Simulation summary

Task: estimate the r²SCAN+D3(BJ)-ATM result for a neutral As vacancy (site 2 of 5) in Ga8P3As5 (space group Cm) (32-atom cell, from the pure elements).
Answer: E_form 3.5 eV

Task: estimate the r²SCAN+SOC result for a neutral Cd-on-Mg antisite (site 2 of 2) in Mg2CdZn3S6 (space group Cm) (24-atom cell, from the pure elements).
Answer: E_form 1.8 eV

Q: What does vdW-DF3-opt2 give for a neutral Sc-on-Pt antisite (5-fold site) in Sc2Pt3CuSi4 (space group P-4m2) (40-atom cell, from the pure elements) (remark: doubtful: it includes the strain energy of another functional's geometry)?
A: The E_form is 2.8 eV.

Q: What does hybrid DFT (HSE06) give for a neutral Nb vacancy (site 2 of 5) in Nb12Al3Sn (space group Pmmm) (32-atom cell, from the pure elements) (remark: doubtful: it includes the strain energy of another functional's geometry)?
A: The E_form is 2.3 eV.

Task: estimate the DFT-PBEsol result for a neutral C interstitial in LaRhAl4Si2 (space group P4/mmm) (32-atom cell, from the pure elements).
Answer: E_form 2.2 eV

Task: estimate the SevenNet-l3i5 (machine-learned potential) result for a neutral interstitial O atom (O_i) in AlIn5P5As (space group Cm) (vs. pure elements, 36 atoms/cell).
Answer: E_form -2.1 eV

Q: What does DFT-PBEsol give for the neutral Zn self-interstitial (Zn_i) in Zn3Au2Sc2 (space group C2/m) (vs. pure elements, 28 atoms/cell)?
A: The E_form is 0.5 eV.

Task: estimate the DFT (r2SCAN) result for a neutral Te vacancy (site 2 of 3) in Zn8S5Te3 (space group Cm) (32-atom cell, from the pure elements).
Answer: E_form 2.7 eV

Task: estimate the DFT-PBEsol result for a neutral vacancy on the Ge sublattice (V_Ge) (site 1 of 7) in Sn2Ge7C3 (space group Cm) (vs. pure elements, 48 atoms/cell) (remark: doubtful: it relaxed to a cell whose proportions differ from the given one's by over 8%).
Answer: E_form 1.6 eV

Q: What does hybrid DFT (HSE06) give for a neutral vacancy on the Ca sublattice (V_Ca) in Al3RhCa2 (space group P63/mmc) (vs. pure elements, 36 atoms/cell) (remark: doubtful: it includes the strain energy of another functional's geometry)?
A: The E_form is 2.2 eV.

Task: estimate the DFT (LDA) result for a neutral vacancy on the O sublattice (V_O) (next to 2 Ti) in tetragonal barium titanate (vs. pure elements, 30 atoms/cell) (remark: doubtful: it includes the strain energy of another functional's geometry).
Answer: E_form 6.1 eV

Q: What does HSE06+D3(BJ) give for a neutral vacancy on the Br sublattice (V_Br) (site 2 of 2) in PbGa2Br6 (space group R3) (vs. pure elements, 36 atoms/cell) (remark: doubtful: it includes the strain energy of another functional's geometry)?
A: The E_form is 3.1 eV.

Q: What does DFT (r2SCAN) give for neutral N on the P site (N_P) (site 1 of 2) in Ga7N2P2As3 (space group P1) (vs. pure elements, 28 atoms/cell)?
A: The E_form is 0.7 eV.

Q: What does rev-vdW-DF2 give for neutral B on the Ir site (B_Ir) in Ir2Ba2BGe2 (space group C2/m) (vs. pure elements, 28 atoms/cell) (remark: doubtful: it includes the strain energy of another functional's geometry)?
A: The E_form is 2.0 eV.

Q: What does r²SCAN+SOC give for a neutral vacancy on the Y sublattice (V_Y) in Bi3Y4 (space group I-43d) (yttrium-rich, 28 atoms/cell) (remark: doubtful: it includes the strain energy of another functional's geometry)?
A: The E_form is 0.7 eV.

Q: What does optPBE-vdW give for a neutral vacancy on the Pt sublattice (V_Pt) (14-fold site) in AgPt3Sc4 (space group R-3m) (vs. pure elements, 32 atoms/cell) (remark: doubtful: it includes the strain energy of another functional's geometry)?
A: The E_form is 2.8 eV.

Q: What does DFT-PBEsol give for neutral vanadium on the Au site in Au2VNb2 (space group I4/mmm) (vs. pure elements, 25 atoms/cell)?
A: The E_form is 1.1 eV.

Task: estimate the WC result for a neutral vacancy on the vanadium sublattice (v_V) (site 3 of 7) in Mo3V13 (space group Amm2) (molybdenum-rich, 32 atoms/cell) (remark: doubtful: it includes the strain energy of another functional's geometry).
Answer: E_form 3.1 eV

Task: estimate the DFT (r2SCAN) result for a neutral Rh vacancy in MgRh4In3 (space group I4/mmm) (32-atom cell, from the pure elements).
Answer: E_form 1.1 eV

Task: estimate the BEEF-vdW result for a neutral S vacancy (site 3 of 5) in MgZn5S5Se (space group P3m1) (36-atom cell, from the pure elements) (remark: doubtful: it includes the strain energy of another functional's geometry).
Answer: E_form 3.6 eV

Q: What does rVV10 give for a neutral In vacancy (site 1 of 2) in In2Ga2S3Te (space group P3m1) (32-atom cell, from the pure elements) (remark: doubtful)?
A: The E_form is 2.9 eV.

Q: What does LAK give for the neutral O self-interstitial (O_i) in KSO4 (space group P-1) (vs. pure elements, 24 atoms/cell) (remark: doubtful: it includes the strain energy of another functional's geometry)?
A: The E_form is 0.9 eV.

Task: estimate the hybrid DFT (HSE06) result for a neutral Pt-on-Si antisite in Ti5Pt5Ge3Si2 (space group Imm2) (30-atom cell, from the pure elements) (remark: doubtful: it includes the strain energy of another functional's geometry).
Answer: E_form 2.8 eV

Task: estimate the SOGGA result for a neutral vacancy on the Ni sublattice (V_Ni) (site 1 of 3) in Ni5Ba6O15 (space group R32) (vs. pure elements, 26 atoms/cell) (remark: doubtful: it includes the strain energy of another functional's geometry).
Answer: E_form 3.0 eV